bare (111)-oriented rhodium surface, surface Rh atom (bonded to 9 Rh, and to C of the adsorbate; level with the adsorbate-free surface's top heavy atom; one of 6 alike) beside reacted InMe3 (split into CH3In (on Rh) and 2 × CH3 (on Rh)), adsorbate coverage of 1.01 per nm² by r2SCAN on r2SCAN+rVV10 geometries (remark: other products may be lower) → Bader charge of Rh (ground state) 0.04 e, Bader charge of Rh (with the core hole, counting its charge) -0.07 e, range of the initial-state Rh 3d5/2 shifts over the like atoms (highest less lowest) 0.08 eV